BaNiSn3 (I4mm), biaxially strained by -2% in the (001) plane / PET-OMAD-S (machine-learned potential) / volume: 24.3 Å³ per atom
CaAlSnH (P3m1) / r2SCAN (remark: doubtful: two programs disagree under PBEsol) / hole mass (harmonic mean over directions): 0.165 m_e
Sr2Au (I4/mmm) / r2SCAN / resistivity times mean free path, ρλ (along c): 16.76 10⁻¹⁶ Ω m²
BeZnS2 (P3m1) / LDA / hole mass (harmonic mean over directions): 0.531 m_e
SnGe8Si3 (Pmm2) / PBEsol / volume: 22.9 Å³ per atom
Ni2Ge (P63/mmc) / PBEsol / density of states within about 0.2 eV of the Fermi level: 0.606 states/eV per atom
Ca2Ga3 (Immm) / PBEsol (remark: without LO-TO splitting) / highest zone-center phonon: 209 cm⁻¹
GaBP2 (R3m), biaxially strained by +1.5% in the (10-10) plane / LDA / energy relative to the unstrained cell: 5.753 meV/atom / mean in-plane stress, positive in tension: 4.001 GPa